First-principles data

We ran PBEsol+D3 on InGaAl4Sb4As2 (Cm) (remark: doubtful: it includes the strain energy of another functional's geometry) and found that its energy of mixing from InGaAl4Sb6 and InGaAl4As6 in the Cm structure is 27.86 meV/atom.
We ran PBEsol+D3 on InGaAl4Sb2As4 (Cm) (remark: doubtful: it includes the strain energy of another functional's geometry) and found that its energy of mixing from InGaAl4Sb6 and InGaAl4As6 in the Cm structure is 22.28 meV/atom.